With HSE06-D3(BJ)//r2SCAN+rVV10, we obtain for the etch step (*O)2SiF2 + HCl(g) → (*O)SiClF2 + *OH (HCl breaking the Si-O back bond; once the site has reacted with 1 HF) on amorphous SiO2 with 4.1 F per nm² (at the Si that starts bonded to F at 1.56, F at 1.57, O at 1.60 and O at 1.60 Å, whose 1.60 Å bond breaks, 1.45 nm² cell) (remark: one edge is a state of the slab's back; one patch of a glass that a learned potential made; one site of one small amorphous model; the surface is metastable, as it has a lower form) a computed Eg of the thin slab before reaction, surface states included of 7.67 eV, a slab HOMO energy vs. vacuum before the reaction step of -9.83 eV, an E_LUMO − E_vac of the slab before reaction of -2.16 eV, a computed Eg of the thin slab at the TS, surface states included of 6.49 eV and a computed thin-slab band gap including surface states with the products adsorbed of 7.57 eV.